Computed values

interstitial H near the amorphous-SiO2-on-amorphous-InGaZnO4 interface (model 2), d = 3.1 Å from interface 1 into a-InGaZnO4, bonding: 1 O (q = +1), 1 Zn (q = -1) | HISS (remark: one site in one model; one charge is only metastable; the glass itself may hold the carrier; its depth differs with its charge; the same calculation in HSE06 missed its lab check) | E(+1/-1) − EV, with EV of amorphous InGaZnO4: 4.08 eV
O-deficient site (V_O) with added H close to the a-Al2O3/a-InGaZnO4 interface, in the amorphous InGaZnO4, 1.5 Å away from interface 1 | TASK (remark: one site in one model; the glass itself may hold the carrier; the passivant doesn't stay bonded at the defect; a nearby site is lower; a lower state of another sort isn't counted; the same calculation in HSE06 missed its lab check) | E(+3/+1) − EV, with EV of amorphous InGaZnO4: 1.59 eV